First-principles data

[PBE0-D3(BJ)//ωB97X-D3(BJ)] gas-phase dissociative ionization e⁻ + HfF2(NMe2)2 → HfF(NMe2)2⁺ + F + 2 e⁻ (remark: not checked against measurements): E_th (thermochemical, 0 K) = 12.76 eV
[r2SCAN-D4//ωB97X-D3(BJ)] dissociative ionization of gaseous Co(CO)(NO)(N₂) to Co(CO)(NO)⁺ + N₂ + 2e⁻ by electron impact (remark: not checked against measurements): E_th (thermochemical, 0 K) = 8.78 eV
[r2SCAN-D4//ωB97X-D3(BJ)] appearance of Cl⁺ from gaseous SiF₂Cl under electron impact (co-products: SiF₂ + 2 e⁻) (remark: not checked against measurements): E_th (thermochemical, 0 K) = 16.02 eV
[r2SCAN-D4//ωB97X-D3(BJ)] gas-phase ion-pair formation e⁻ + SiH3(NHtBu) → SiH3⁻ + NHtBu⁺ (rearranged) + e⁻ (remark: not checked against measurements): E_th (thermochemical, 0 K) = 7.53 eV
[ωB97M-V//ωB97X-D3(BJ)] the gas-phase dissociative ionization e⁻ + PBr → P⁺ + Br + 2 e⁻ (remark: not checked against measurements): E_th (thermochemical, 0 K) = 13.00 eV
[B2GP-PLYP-D3(BJ)//ωB97X-D3(BJ)] the gas-phase dissociative electron attachment e⁻ + InCl2(NH3) → InCl(NH3)⁻ (as loosely held pieces) + Cl (remark: not checked against measurements): E_th (thermochemical, 0 K) = 2.03 eV
[r2SCAN-D4//ωB97X-D3(BJ)] I atom elimination from CH₂ClI upon gas-phase electron capture to leave the CH₂Cl⁻ anion (remark: not checked against measurements): E_th (thermochemical, 0 K) = 1.48 eV
[B2GP-PLYP-D3(BJ)//ωB97X-D3(BJ)] gas-phase dissociative electron attachment e⁻ + Nb(O)Me3 → NbMe3⁻ + O (remark: not checked against measurements): E_th (thermochemical, 0 K) = 7.63 eV
[r2SCAN-D4//ωB97X-D3(BJ)] polar dissociation of an isolated ZrBr₄ molecule to ZrBr₃⁺ and Br⁻ by electron impact (remark: not checked against measurements): E_th (thermochemical, 0 K) = 8.54 eV
[B2GP-PLYP-D3(BJ)//ωB97X-D3(BJ)] SiBrI⁺ + F + 2e⁻ channel in electron ionization of gaseous SiFBrI (remark: not checked against measurements): E_th (thermochemical, 0 K) = 13.52 eV
[CCSD(T)//ωB97X-D3(BJ)] gas-phase dissociative ionization e⁻ + Ta(NEt2) → Ta⁺ + NEt2 + 2 e⁻ (remark: not checked against measurements; an atom's spin-orbit lowering may be too small): E_th (thermochemical, 0 K) = 11.17 eV
[PBE0-D3(BJ)//ωB97X-D3(BJ)] InI⁺ + I + 2e⁻ channel in electron ionization of gaseous InI₂ (remark: not checked against measurements): E_th (thermochemical, 0 K) = 9.82 eV